Computed values

With SOGGA, we obtain for Co4PdPt3 (Cm, No. 8) (+1.5% [100]/[010] shear strain) a net magnetic moment of 1.13 μB per atom.
With HSE06 hybrid DFT, we obtain for PrSCl (P4/nmm, No. 129) (+2.4% [110]/[001] shear strain) a net magnetic moment of 0.67 μB per atom.
With DFT-LDA, we obtain for Co4V2Si3Ge (Amm2, No. 38) a net magnetic moment of 0.00 μB per atom.
Calculations on Hf2SnV2Te10 (P-3m1, No. 164) with DFT (PBEsol) yield a net magnetic moment of 0.18 μB per atom.
Calculations on CrTiTaC3 (Imm2) (on the lattice of CrZrTaC3) with r2SCAN meta-GGA yield a net magnetic moment of 0.43 μB per atom.
With optPBE-vdW, we obtain for TlAgMnSnBr6 (R3, No. 146) a net magnetic moment of 0.50 μB per atom.
Calculations on Zn2SbV3O8 (R-3m, No. 166) with r2SCAN meta-GGA (remark: not the ground state) yield a net magnetic moment of 0.43 μB per atom.
Calculations on Fe3Co6Ni2Pd4 (Cm, No. 8) (ordered, space group Cm, 67% unlike pairs) with DFT (PBEsol) yield a net magnetic moment of 1.39 μB per atom.
With OFR2, we obtain for Hf2MnCo3 (R-3m, No. 166) (under biaxial strain of -1% in the (0001) plane) a net magnetic moment of 0.55 μB per atom.
Calculations on SmS2 (P21/c, No. 14) with rVV10 yield a net magnetic moment of 1.72 μB per atom.
With rSCAN, we obtain for MnIr2Ge (Fm-3m) a net magnetic moment of 1.25 μB per atom.
Calculations on Ni3Co (P63/mmc, No. 194) with PBEsol+SOC yield a net magnetic moment of 0.90 μB per atom. In experiments on Ni3Co (Fm-3m), the saturation moment per atom is 0.9 μB (extrapolated to 0 K and infinite field, magnetic induction).
Calculations on L21 FeCo2Ge with mBEEF yield a net magnetic moment of 1.50 μB per atom. As measured, FeCo2Ge (Fm-3m) has a saturation moment per atom of 1.39 μB (at 4.2 or 5 K).
With DFT (PBEsol), we obtain for Mn4NiGa5 (P4/mmm, No. 123) a net magnetic moment of 0.94 μB per atom.
With rev-vdW-DF2, we obtain for Ti4MnSe8 (R-3m, No. 166) a net magnetic moment of 0.36 μB per atom.
With r²SCAN-L, we obtain for PdCo6 (C2/m, No. 12) a net magnetic moment of 1.50 μB per atom.